MoZnN<sub>2</sub> (No. 33) by r2SCAN => D<sub>calc</sub> 6.49 g/cm³